First-principles data

* LaIrGeN [No. 129]: DFT-r2SCAN lattice constant a 4.064 Å, lattice constant c 8.467 Å, density 9.923 g/cm³, mean distance to the nearest neighbour 2.137 Å, shortest distance between two atoms 1.885 Å